Relaxed structures from a DFT study of As substituting for Si at the coincidence interface of Pnma NiSi(010) with Ta-terminated WC-type TaN(0001)

They can include metastable forms and reference structures, such as a clean host or a free molecule. Learned potentials proposed many of the starting structures, and made any amorphous part.

A slab (AsN57Ni72Si71Ta76), relaxed in r2SCAN with the first 58 atoms held:
277
Lattice="5.1101 5.5699 0 -15.3303 11.1397 0 0 0 34.4" pbc="T T F"
N -0.074 0.085 13.691
N -1.903 2.437 13.698
N 1.021 2.714 13.693
N -3.801 4.75 13.738
N -0.84 5.051 13.725
N 2.139 5.364 13.677
N 0.242 7.666 13.691
N -10.554 9.184 13.733
N -7.588 9.476 13.725
N -4.634 9.766 13.745
N -12.416 11.509 13.699
N -9.488 11.824 13.68
N -6.497 12.125 13.7
N -11.359 14.149 13.678
N -8.415 14.457 13.674
N -8.675 6.841 13.757
N -5.695 7.109 13.754
N -2.747 7.384 13.77
N -1.7 10.045 13.775
Ta 0.819 4.392 15.137
Ta 1.862 7.042 15.098
Ta -7.904 11.197 15.1
Ta -12.706 13.131 15.128
Ta -9.766 13.466 15.105
Ta -6.839 13.784 15.136
Ta -0.34 1.745 15.156
Ta -2.147 4.115 15.248
Ta 3.726 4.629 15.182
Ta -7.13 6.185 15.24
Ta -4.139 6.348 15.224
Ta -1.116 6.737 15.195
Ta -8.928 8.512 15.241
Ta -5.986 8.781 15.188
Ta -3.072 9.076 15.245
Ta -0.087 9.301 15.15
Ta -13.846 10.562 15.159
Ta -10.824 10.837 15.226
Ta -4.951 11.445 15.183
Si 2.403 5.701 17.246
Ni -6.505 12.171 17.19
Ni 1.123 1.718 17.268
Si -0.159 3.743 17.339
Ni 0.737 7.537 17.307
Si -10.601 8.76 17.346
Si -7.922 10.109 17.319
Si -12.514 11.301 17.301
Si -9.82 14.911 17.269
Ni -1.857 2.303 17.388
Si -2.525 5.937 17.367
Si -5.017 9.732 17.426
Si -2.6 10.581 17.409
Ni -8.991 12.522 17.361
Ni -11.563 13.456 17.361
Si -5.064 4.278 17.529
Ni -9.11 6.964 17.486
Ni -4.237 7.472 17.526
Ni -6.747 7.99 17.485
Ni -1.676 8.162 17.463
Ta -0.317 1.745 6.504
Ta -5.16 3.797 6.535
Ta -2.203 4.093 6.522
Ta 0.757 4.385 6.508
Ta 3.72 4.674 6.5
Ta -7.036 6.136 6.544
Ta -4.082 6.434 6.542
Ta -1.127 6.73 6.529
Ta 1.832 7.024 6.513
Ta -8.913 8.476 6.529
Ta -5.958 8.771 6.54
Ta -3.004 9.069 6.544
Ta -13.758 10.533 6.501
Ta -10.797 10.822 6.509
Ta -7.837 11.113 6.519
Ta -4.88 11.408 6.535
Ta -12.685 13.173 6.5
Ta -9.722 13.462 6.502
Ta -6.761 13.753 6.514
N -0.049 0.083 7.969
N -1.935 2.432 7.981
N 1.026 2.723 7.971
N -3.819 4.775 8.005
N -0.861 5.069 7.99
N 2.1 5.362 7.974
N -8.652 6.82 8.007
N -5.698 7.114 8.014
N -2.743 7.412 8.011
N 0.214 7.707 7.996
N -10.532 9.165 7.986
N -7.575 9.456 7.999
N -4.619 9.752 8.011
N -1.666 10.049 8.014
N -12.418 11.513 7.971
N -9.458 11.803 7.977
N -6.498 12.096 7.99
N -11.344 14.153 7.967
N -8.382 14.444 7.972
Ta -0.329 1.746 9.38
Ta -5.173 3.797 9.415
Ta -2.214 4.091 9.402
Ta 0.746 4.385 9.385
Ta 3.705 4.677 9.376
Ta -7.054 6.139 9.427
Ta -4.097 6.434 9.424
Ta -1.139 6.729 9.409
Ta 1.821 7.023 9.388
Ta -8.934 8.484 9.41
Ta -5.976 8.777 9.421
Ta -3.021 9.071 9.427
Ta -13.776 10.539 9.378
Ta -10.817 10.83 9.388
Ta -7.858 11.123 9.395
Ta -4.899 11.416 9.414
Ta -12.701 13.177 9.376
Ta -9.742 13.469 9.377
Ta -6.782 13.762 9.39
N -0.055 0.083 10.825
N -1.933 2.433 10.835
N 1.021 2.723 10.825
N 2.099 5.359 10.825
N -10.544 9.173 10.845
N -12.426 11.514 10.828
N -9.472 11.806 10.831
N -6.507 12.104 10.843
N -11.352 14.155 10.82
N -8.393 14.45 10.824
N -3.821 4.771 10.867
N -0.863 5.066 10.851
N -8.66 6.827 10.871
N -5.705 7.114 10.878
N -2.748 7.409 10.877
N 0.211 7.704 10.851
N -7.586 9.46 10.856
N -4.627 9.754 10.873
N -1.673 10.048 10.881
Ta -0.326 1.747 12.269
Ta -5.168 3.787 12.303
Ta -2.205 4.087 12.304
Ta 0.754 4.381 12.273
Ta 3.706 4.676 12.267
Ta -7.055 6.138 12.331
Ta -4.093 6.426 12.326
Ta -1.135 6.72 12.303
Ta 1.833 7.02 12.264
Ta -8.935 8.492 12.311
Ta -5.978 8.777 12.313
Ta -3.019 9.065 12.332
Ta -13.778 10.54 12.27
Ta -10.822 10.831 12.289
Ta -7.861 11.127 12.272
Ta -4.901 11.421 12.305
Ta -12.703 13.177 12.261
Ta -9.748 13.473 12.254
Ta -6.784 13.772 12.279
Si -0.545 1.055 18.811
Ni 3.73 4.473 18.801
Si 2.022 2.971 18.878
Ni -14.126 10.657 18.913
Si -7.918 13.859 18.856
Si -3.296 3.026 19.012
Ni -1.587 4.531 19.007
Ni 0.967 5.108 18.955
Si -0.669 6.73 18.991
Ni -11.55 10.017 19.03
Si -10.634 12.148 18.974
Ni -4.057 5.277 19.214
Si -5.77 6.773 19.163
Si -8.234 8.352 19.19
Si -3.162 8.531 19.222
Ni -6.534 10.004 19.183
Si -5.616 12.192 19.24
Ni -1.457 10.082 19.287
Ni -8.999 10.613 19.259
Ni -3.975 10.689 19.325
Ni -1.577 2.324 20.531
Si 2.68 5.698 20.508
Ni -11.695 13.507 20.534
Ni 1.035 1.654 20.553
Si 0.106 3.825 20.598
Si -12.573 11.317 20.612
Si -10.002 15.004 20.551
Ni 0.98 7.243 20.673
Ni -9.122 12.824 20.675
Si -4.969 3.878 20.843
Si -2.41 5.772 20.78
Ni -1.55 7.938 20.821
Si -10.057 9.384 20.779
Si -7.453 11.277 20.844
Ni -6.623 13.476 20.815
Si -7.491 5.747 20.94
Ni -9.191 7.221 20.937
Ni -4.114 7.262 20.895
Ni -6.65 7.92 20.948
Si -4.99 9.441 20.921
Si -0.591 1.057 22.19
Si 2.001 2.929 22.201
Ni 3.671 4.453 22.195
Ni 1.11 5.108 22.249
Si -3.123 2.92 22.322
Ni -1.432 4.437 22.339
Ni -14.209 10.726 22.255
Si -10.78 12.274 22.279
Si -8.25 14.132 22.35
Si -0.563 6.627 22.402
Ni -11.665 10.062 22.354
Ni -9.117 10.729 22.396
Ni -3.992 5.121 22.491
Si -3.12 8.514 22.541
Si -5.706 12.212 22.534
Si -5.681 6.636 22.59
Si -8.234 8.538 22.566
Ni -6.55 10.034 22.594
Ni -1.434 10.018 22.572
Ni -4.004 10.692 22.598
Ni 1.036 1.676 23.879
Ni -1.502 2.312 23.872
Si 2.684 5.603 23.944
Ni -11.78 13.541 23.923
Si -10.123 15.078 23.94
Si 0.203 3.823 23.956
Ni 1.066 7.175 23.999
Si -12.557 11.356 23.975
Ni -9.225 12.906 24.007
Si -2.359 5.706 24.079
Ni -1.466 7.885 24.148
Si -10.14 9.487 24.068
Ni -6.69 13.553 24.118
Si -4.895 3.832 24.186
Ni -9.221 7.245 24.174
Ni -4.041 7.212 24.199
Si -7.58 11.363 24.151
Si -7.514 5.696 24.291
Ni -6.639 7.887 24.276
Si -4.968 9.416 24.278
Si -0.655 1.005 25.464
Ni -14.177 10.804 25.48
Si -2.945 2.815 25.594
Ni -1.341 4.42 25.597
Ni 3.603 4.412 25.652
Ni 1.153 4.931 25.682
Ni -9.19 10.763 25.666
Si -10.742 12.44 25.651
Si -8.314 14.251 25.701
Si 1.939 2.707 25.795
Si -0.408 6.552 25.767
Si -3.042 8.547 25.79
Si -8.367 8.653 25.761
Ni -6.641 10.088 25.812
Ni -11.697 10.223 25.811
Si -5.774 12.25 25.784
Ni -3.893 5.023 25.887
Si -5.603 6.538 25.894
Ni -1.314 9.978 25.931
Ni -4.056 10.734 25.905
Ni 1.409 7.018 27.237
Ni -6.754 7.947 27.154
Ni 0.635 1.309 27.295
Ni -3.985 7.237 27.295
Ni -9.318 7.388 27.304
Ni -1.391 7.782 27.321
Ni -6.854 13.554 27.3
Ni -11.509 13.791 27.315
Si -0.048 3.558 27.364
Si -2.251 5.769 27.428
Si -12.584 11.717 27.381
Si -10.137 15.751 27.403
Si -4.738 3.513 27.473
Si -7.566 5.96 27.514
Si -10.173 9.437 27.477
Si -5.081 9.254 27.578
Si -7.99 11.461 27.558
Ni -2.456 3.594 27.688
Ni -10.288 11.643 27.76
Si -1.524 1.533 27.876
As 2.102 4.741 27.929
Ni -2.948 9.481 27.892
Ni -5.845 11.273 27.865
Si -9.172 13.638 27.962

A slab (AsN57Ni72Si71Ta76), relaxed in r2SCAN with the first 58 atoms held:
277
Lattice="5.1101 5.5699 0 -15.3303 11.1397 0 0 0 34.4" pbc="T T F"
N -0.074 0.085 13.691
N -1.903 2.437 13.698
N 1.021 2.714 13.693
N -3.801 4.75 13.738
N -0.84 5.051 13.725
N 2.139 5.364 13.677
N 0.242 7.666 13.691
N -10.554 9.184 13.733
N -7.588 9.476 13.725
N -4.634 9.766 13.745
N -12.416 11.509 13.699
N -9.488 11.824 13.68
N -6.497 12.125 13.7
N -11.359 14.149 13.678
N -8.415 14.457 13.674
N -8.675 6.841 13.757
N -5.695 7.109 13.754
N -2.747 7.384 13.77
N -1.7 10.045 13.775
Ta 0.819 4.392 15.137
Ta 1.862 7.042 15.098
Ta -7.904 11.197 15.1
Ta -12.706 13.131 15.128
Ta -9.766 13.466 15.105
Ta -6.839 13.784 15.136
Ta -0.34 1.745 15.156
Ta -2.147 4.115 15.248
Ta 3.726 4.629 15.182
Ta -7.13 6.185 15.24
Ta -4.139 6.348 15.224
Ta -1.116 6.737 15.195
Ta -8.928 8.512 15.241
Ta -5.986 8.781 15.188
Ta -3.072 9.076 15.245
Ta -0.087 9.301 15.15
Ta -13.846 10.562 15.159
Ta -10.824 10.837 15.226
Ta -4.951 11.445 15.183
Si 2.403 5.701 17.246
Ni -6.505 12.171 17.19
Ni 1.123 1.718 17.268
Si -0.159 3.743 17.339
Ni 0.737 7.537 17.307
Si -10.601 8.76 17.346
Si -7.922 10.109 17.319
Si -12.514 11.301 17.301
Si -9.82 14.911 17.269
Ni -1.857 2.303 17.388
Si -2.525 5.937 17.367
Si -5.017 9.732 17.426
Si -2.6 10.581 17.409
Ni -8.991 12.522 17.361
Ni -11.563 13.456 17.361
Si -5.064 4.278 17.529
Ni -9.11 6.964 17.486
Ni -4.237 7.472 17.526
Ni -6.747 7.99 17.485
Ni -1.676 8.162 17.463
Ta -0.317 1.745 6.503
Ta -5.16 3.798 6.535
Ta -2.203 4.093 6.522
Ta 0.757 4.385 6.508
Ta 3.72 4.674 6.5
Ta -7.036 6.136 6.544
Ta -4.082 6.434 6.541
Ta -1.127 6.73 6.529
Ta 1.832 7.024 6.512
Ta -8.913 8.476 6.529
Ta -5.958 8.771 6.539
Ta -3.004 9.069 6.544
Ta -13.758 10.533 6.501
Ta -10.797 10.822 6.509
Ta -7.837 11.114 6.519
Ta -4.88 11.408 6.534
Ta -12.685 13.173 6.499
Ta -9.722 13.462 6.502
Ta -6.761 13.753 6.513
N -0.049 0.083 7.968
N -1.935 2.432 7.981
N 1.026 2.723 7.971
N -3.819 4.775 8.004
N -0.861 5.069 7.99
N 2.1 5.362 7.974
N -8.652 6.82 8.006
N -5.698 7.114 8.014
N -2.743 7.412 8.011
N 0.214 7.707 7.996
N -10.532 9.165 7.985
N -7.575 9.456 7.998
N -4.619 9.752 8.01
N -1.666 10.049 8.014
N -12.418 11.513 7.97
N -9.458 11.803 7.977
N -6.498 12.096 7.99
N -11.344 14.153 7.966
N -8.382 14.444 7.972
Ta -0.329 1.746 9.38
Ta -5.173 3.797 9.414
Ta -2.214 4.091 9.402
Ta 0.746 4.385 9.384
Ta 3.705 4.677 9.375
Ta -7.054 6.139 9.427
Ta -4.097 6.434 9.424
Ta -1.139 6.729 9.409
Ta 1.821 7.023 9.387
Ta -8.934 8.484 9.41
Ta -5.976 8.777 9.42
Ta -3.021 9.071 9.427
Ta -13.776 10.539 9.377
Ta -10.817 10.83 9.387
Ta -7.858 11.123 9.395
Ta -4.899 11.416 9.414
Ta -12.701 13.177 9.375
Ta -9.742 13.469 9.376
Ta -6.782 13.762 9.39
N -0.055 0.083 10.824
N -1.933 2.433 10.835
N 1.021 2.723 10.824
N 2.099 5.359 10.825
N -10.544 9.173 10.845
N -12.426 11.514 10.828
N -9.472 11.806 10.83
N -6.507 12.104 10.843
N -11.352 14.155 10.82
N -8.393 14.45 10.824
N -3.821 4.771 10.866
N -0.863 5.066 10.85
N -8.66 6.827 10.87
N -5.705 7.114 10.878
N -2.748 7.409 10.876
N 0.211 7.704 10.85
N -7.586 9.46 10.856
N -4.627 9.754 10.872
N -1.673 10.048 10.881
Ta -0.326 1.746 12.268
Ta -5.168 3.787 12.303
Ta -2.205 4.087 12.304
Ta 0.755 4.381 12.273
Ta 3.706 4.676 12.266
Ta -7.055 6.138 12.331
Ta -4.094 6.426 12.326
Ta -1.135 6.72 12.303
Ta 1.833 7.02 12.264
Ta -8.935 8.492 12.311
Ta -5.978 8.777 12.313
Ta -3.019 9.066 12.332
Ta -13.778 10.54 12.269
Ta -10.822 10.831 12.288
Ta -7.861 11.127 12.272
Ta -4.901 11.421 12.305
Ta -12.703 13.177 12.261
Ta -9.748 13.473 12.253
Ta -6.784 13.772 12.279
Si -0.547 1.055 18.807
Ni 3.728 4.474 18.803
Si 2.021 2.973 18.875
Ni -14.128 10.657 18.909
Si -7.916 13.854 18.856
Si -3.298 3.027 19.012
Ni -1.588 4.532 19.007
Ni 0.966 5.107 18.957
Si -0.67 6.731 18.993
Ni -11.552 10.014 19.029
Si -10.635 12.146 18.974
Ni -4.058 5.278 19.215
Si -5.77 6.775 19.163
Si -8.232 8.348 19.192
Si -3.161 8.53 19.223
Ni -6.533 9.999 19.185
Si -5.616 12.188 19.241
Ni -1.457 10.081 19.287
Ni -9 10.609 19.259
Ni -3.973 10.689 19.324
Ni 1.032 1.656 20.543
Ni -1.581 2.325 20.527
Si 2.676 5.7 20.508
Ni -11.698 13.506 20.533
Si -10.004 15.001 20.545
Si 0.1 3.827 20.602
Si -12.576 11.315 20.607
Ni 0.978 7.244 20.675
Ni -9.124 12.82 20.674
Si -4.969 3.88 20.844
Si -2.41 5.775 20.781
Ni -1.549 7.939 20.826
Si -10.058 9.378 20.777
Si -7.454 11.272 20.844
Ni -6.624 13.47 20.817
Si -7.488 5.745 20.943
Ni -9.189 7.216 20.938
Ni -4.112 7.264 20.896
Si -4.985 9.441 20.924
Ni -6.648 7.919 20.951
Si -0.59 1.066 22.19
Si 1.997 2.923 22.198
Ni 3.669 4.451 22.187
Ni -14.214 10.728 22.246
Si -3.126 2.922 22.328
Ni -1.443 4.439 22.345
Ni 1.106 5.111 22.256
Si -10.792 12.259 22.274
Si -8.256 14.131 22.341
Si -0.563 6.632 22.413
Ni -11.671 10.057 22.353
Ni -9.121 10.72 22.391
Ni -3.991 5.128 22.487
Si -3.117 8.512 22.549
Si -5.7 12.2 22.531
Si -5.678 6.641 22.599
Si -8.233 8.531 22.569
Ni -6.549 10.027 22.593
Ni -1.429 10.021 22.573
Ni -3.997 10.688 22.607
Ni 1.025 1.673 23.889
Ni -1.506 2.31 23.897
Si 0.187 3.818 23.934
Si 2.706 5.636 23.915
Ni -11.784 13.53 23.913
Si -10.102 15.064 23.925
Ni 1.074 7.199 24.014
Si -12.591 11.347 23.977
Ni -9.231 12.884 23.982
Si -2.376 5.702 24.1
Ni -1.459 7.896 24.143
Si -10.137 9.481 24.063
Si -7.584 11.353 24.146
Ni -6.689 13.544 24.096
Si -4.888 3.857 24.199
Ni -9.219 7.242 24.18
Ni -4.042 7.218 24.219
Si -7.502 5.694 24.304
Ni -6.639 7.885 24.29
Si -4.969 9.417 24.285
Si -0.642 0.995 25.485
Ni -14.197 10.762 25.532
Si -2.953 2.855 25.623
Ni -1.322 4.435 25.609
Ni 3.618 4.399 25.596
Ni 1.163 4.989 25.599
Ni -9.204 10.766 25.672
Si -10.742 12.46 25.651
Si -8.307 14.211 25.668
Si 1.928 2.755 25.762
Si -0.401 6.579 25.75
Si -3.012 8.551 25.791
Si -8.381 8.657 25.768
Ni -6.647 10.086 25.81
Ni -11.712 10.197 25.767
Si -5.792 12.255 25.783
Ni -3.888 5.011 25.945
Si -5.598 6.55 25.931
Ni -1.306 9.997 25.927
Ni -4.067 10.742 25.91
Ni 1.388 7.045 27.216
Ni -6.781 7.964 27.17
Ni 0.711 1.358 27.283
Ni -3.934 7.233 27.294
Ni -9.349 7.404 27.311
Si -12.562 11.646 27.346
Ni -6.868 13.559 27.311
Ni -11.602 13.796 27.335
Si 0.07 3.609 27.407
Si -2.196 5.762 27.402
Ni -1.339 7.781 27.35
Si -7.593 5.975 27.519
Si -5.073 9.245 27.538
Si -10.205 9.461 27.489
Si -10.332 15.855 27.494
Si 2.306 4.794 27.622
Si -8.009 11.495 27.563
Ni -2.309 3.553 27.726
Si -1.511 1.406 27.849
Ni -10.296 11.676 27.76
As -4.715 3.579 27.851
Ni -2.944 9.482 27.882
Ni -5.864 11.263 27.859
Si -9.23 13.703 27.887

A slab (AsN57Ni72Si71Ta76), relaxed in r2SCAN with the first 58 atoms held:
277
Lattice="5.1101 5.5699 0 -15.3303 11.1397 0 0 0 34.4" pbc="T T F"
N -0.074 0.085 13.691
N -1.903 2.437 13.698
N 1.021 2.714 13.693
N -3.801 4.75 13.738
N -0.84 5.051 13.725
N 2.139 5.364 13.677
N 0.242 7.666 13.691
N -10.554 9.184 13.733
N -7.588 9.476 13.725
N -4.634 9.766 13.745
N -12.416 11.509 13.699
N -9.488 11.824 13.68
N -6.497 12.125 13.7
N -11.359 14.149 13.678
N -8.415 14.457 13.674
N -8.675 6.841 13.757
N -5.695 7.109 13.754
N -2.747 7.384 13.77
N -1.7 10.045 13.775
Ta 0.819 4.392 15.137
Ta 1.862 7.042 15.098
Ta -7.904 11.197 15.1
Ta -12.706 13.131 15.128
Ta -9.766 13.466 15.105
Ta -6.839 13.784 15.136
Ta -0.34 1.745 15.156
Ta -2.147 4.115 15.248
Ta 3.726 4.629 15.182
Ta -7.13 6.185 15.24
Ta -4.139 6.348 15.224
Ta -1.116 6.737 15.195
Ta -8.928 8.512 15.241
Ta -5.986 8.781 15.188
Ta -3.072 9.076 15.245
Ta -0.087 9.301 15.15
Ta -13.846 10.562 15.159
Ta -10.824 10.837 15.226
Ta -4.951 11.445 15.183
Si 2.403 5.701 17.246
Ni -6.505 12.171 17.19
Ni 1.123 1.718 17.268
Si -0.159 3.743 17.339
Ni 0.737 7.537 17.307
Si -10.601 8.76 17.346
Si -7.922 10.109 17.319
Si -12.514 11.301 17.301
Si -9.82 14.911 17.269
Ni -1.857 2.303 17.388
Si -2.525 5.937 17.367
Si -5.017 9.732 17.426
Si -2.6 10.581 17.409
Ni -8.991 12.522 17.361
Ni -11.563 13.456 17.361
Si -5.064 4.278 17.529
Ni -9.11 6.964 17.486
Ni -4.237 7.472 17.526
Ni -6.747 7.99 17.485
Ni -1.676 8.162 17.463
Ta -0.317 1.745 6.504
Ta -5.16 3.798 6.535
Ta -2.203 4.093 6.522
Ta 0.757 4.385 6.508
Ta 3.72 4.674 6.5
Ta -7.036 6.136 6.544
Ta -4.083 6.434 6.542
Ta -1.127 6.73 6.529
Ta 1.832 7.024 6.513
Ta -8.913 8.476 6.529
Ta -5.958 8.771 6.54
Ta -3.004 9.069 6.544
Ta -13.758 10.533 6.501
Ta -10.797 10.822 6.509
Ta -7.837 11.114 6.519
Ta -4.88 11.408 6.534
Ta -12.685 13.173 6.5
Ta -9.722 13.462 6.502
Ta -6.761 13.753 6.514
N -0.049 0.083 7.969
N -1.935 2.432 7.981
N 1.026 2.723 7.971
N -3.819 4.775 8.005
N -0.861 5.069 7.99
N 2.1 5.362 7.974
N -8.652 6.82 8.007
N -5.698 7.114 8.014
N -2.743 7.412 8.011
N 0.214 7.707 7.996
N -10.532 9.165 7.986
N -7.576 9.456 7.999
N -4.62 9.752 8.011
N -1.666 10.049 8.014
N -12.418 11.513 7.971
N -9.458 11.803 7.977
N -6.498 12.096 7.99
N -11.344 14.153 7.967
N -8.382 14.444 7.972
Ta -0.329 1.746 9.38
Ta -5.173 3.797 9.415
Ta -2.214 4.092 9.402
Ta 0.745 4.385 9.385
Ta 3.705 4.677 9.376
Ta -7.054 6.139 9.427
Ta -4.097 6.434 9.424
Ta -1.139 6.729 9.409
Ta 1.821 7.024 9.388
Ta -8.934 8.484 9.41
Ta -5.977 8.777 9.42
Ta -3.021 9.071 9.427
Ta -13.776 10.539 9.378
Ta -10.817 10.83 9.387
Ta -7.858 11.123 9.395
Ta -4.9 11.416 9.414
Ta -12.701 13.177 9.376
Ta -9.742 13.469 9.376
Ta -6.782 13.762 9.39
N -0.055 0.083 10.824
N -1.933 2.433 10.835
N 1.021 2.723 10.825
N 2.099 5.359 10.825
N -10.544 9.173 10.845
N -12.426 11.514 10.828
N -9.472 11.806 10.831
N -6.507 12.104 10.843
N -11.352 14.155 10.82
N -8.393 14.45 10.824
N -3.821 4.771 10.867
N -0.863 5.066 10.85
N -8.66 6.827 10.871
N -5.705 7.114 10.878
N -2.748 7.409 10.877
N 0.211 7.704 10.851
N -7.586 9.46 10.856
N -4.627 9.754 10.873
N -1.673 10.048 10.881
Ta -0.326 1.747 12.269
Ta -5.168 3.787 12.303
Ta -2.205 4.087 12.304
Ta 0.754 4.381 12.273
Ta 3.706 4.676 12.266
Ta -7.055 6.138 12.331
Ta -4.093 6.426 12.326
Ta -1.135 6.72 12.303
Ta 1.833 7.02 12.264
Ta -8.935 8.492 12.311
Ta -5.978 8.777 12.313
Ta -3.019 9.066 12.332
Ta -13.778 10.54 12.269
Ta -10.822 10.831 12.289
Ta -7.862 11.127 12.272
Ta -4.901 11.421 12.305
Ta -12.703 13.177 12.261
Ta -9.748 13.473 12.253
Ta -6.784 13.772 12.279
Si -0.549 1.056 18.805
Ni 3.726 4.476 18.8
Si 2.018 2.979 18.873
Ni -14.129 10.659 18.906
Si -7.915 13.856 18.852
Si -3.304 3.023 19.019
Ni -1.591 4.533 19.005
Ni 0.963 5.111 18.954
Si -0.668 6.736 18.997
Ni -11.551 10.014 19.028
Si -10.635 12.144 18.97
Ni -4.057 5.277 19.217
Si -5.767 6.774 19.164
Si -8.229 8.348 19.191
Si -3.156 8.525 19.226
Ni -6.53 9.998 19.184
Si -5.612 12.184 19.238
Ni -1.454 10.081 19.287
Ni -8.998 10.61 19.257
Ni -3.969 10.685 19.327
Ni 1.03 1.658 20.538
Ni -1.581 2.326 20.524
Si 2.666 5.701 20.51
Ni -11.7 13.508 20.523
Si -10.004 15 20.539
Si 0.099 3.833 20.603
Si -12.577 11.319 20.6
Ni 0.975 7.248 20.697
Ni -9.123 12.82 20.665
Si -2.408 5.775 20.781
Ni -1.545 7.94 20.832
Si -10.055 9.374 20.771
Si -7.451 11.273 20.839
Ni -6.622 13.47 20.811
Si -4.97 3.888 20.857
Si -7.482 5.738 20.948
Ni -9.185 7.214 20.933
Ni -4.109 7.261 20.904
Si -4.982 9.436 20.924
Ni -6.644 7.914 20.952
Si -0.592 1.061 22.18
Si 1.995 2.927 22.191
Ni 3.668 4.45 22.18
Ni -14.213 10.729 22.236
Si -3.124 2.928 22.337
Ni -1.441 4.44 22.338
Ni 1.098 5.109 22.272
Ni -11.67 10.057 22.339
Si -10.791 12.261 22.262
Si -8.257 14.132 22.331
Si -0.573 6.637 22.435
Ni -9.12 10.725 22.38
Ni -3.986 5.126 22.507
Si -5.698 12.199 22.523
Si -5.676 6.638 22.602
Si -8.235 8.536 22.56
Si -3.108 8.511 22.554
Ni -6.549 10.027 22.589
Ni -1.427 10.021 22.596
Ni -3.996 10.689 22.602
Ni 1.026 1.671 23.875
Ni -1.503 2.298 23.886
Si 0.168 3.819 23.949
Si 2.705 5.633 23.912
Ni -11.783 13.529 23.9
Si -10.101 15.064 23.913
Ni 1.074 7.2 24.025
Si -12.588 11.347 23.962
Ni -9.233 12.887 23.976
Si -2.347 5.694 24.123
Si -10.137 9.488 24.052
Si -7.585 11.359 24.136
Ni -6.69 13.549 24.079
Si -4.89 3.858 24.229
Ni -9.225 7.25 24.169
Ni -4.036 7.214 24.206
Ni -1.463 7.894 24.189
Si -7.513 5.699 24.308
Ni -6.646 7.891 24.279
Si -4.973 9.418 24.278
Si -0.636 0.988 25.477
Ni -14.191 10.759 25.514
Si -2.908 2.849 25.617
Ni 3.622 4.391 25.581
Ni 1.164 4.984 25.605
Si -10.75 12.457 25.643
Si 1.945 2.739 25.748
Ni -1.294 4.421 25.65
Ni -9.204 10.774 25.666
Si -8.302 14.211 25.657
Si -0.435 6.542 25.788
Si -3.072 8.557 25.807
Si -8.384 8.666 25.755
Ni -6.654 10.102 25.808
Ni -11.708 10.198 25.751
Si -5.794 12.271 25.773
Ni -3.875 5.038 25.939
Si -5.603 6.546 25.898
Ni -4.07 10.755 25.901
Ni -1.322 9.982 25.973
Ni -6.779 7.963 27.141
Ni 1.434 6.991 27.192
Ni 0.725 1.336 27.277
Ni -4.043 7.278 27.343
Ni -9.344 7.416 27.303
Ni -1.431 7.761 27.319
Si -12.546 11.635 27.345
Ni -6.868 13.578 27.304
Ni -11.596 13.795 27.333
Si -4.729 3.454 27.417
Si 0.093 3.582 27.373
Si -7.588 5.987 27.528
Si -5.11 9.283 27.544
Si -10.203 9.474 27.485
Si -10.32 15.844 27.482
Si 2.336 4.757 27.621
Si -8.008 11.513 27.555
Ni -2.394 3.537 27.731
Si -1.493 1.434 27.831
Ni -10.282 11.689 27.762
As -2.404 5.79 27.924
Ni -2.978 9.511 27.899
Ni -5.866 11.3 27.858
Si -9.22 13.715 27.894
